Simulation summary

When a Be atom occupying a Ga lattice site paired with a Mn atom occupying a Ga lattice site (Be_Ga–Mn_Ga) in wurtzite gallium mononitride (P6_3mc, hexagonal) (charge -1, spin 2, about Cs symmetry, nucleus: Mn with 4 N at 1.92 to 2.04 Å, part of the defect and with the most spin) is calculated with PBEsol on HSE06 geometries (remark: not checked against measurements), the quadrupole coupling eQVzz/h of ⁵⁵Mn is 65.3 MHz.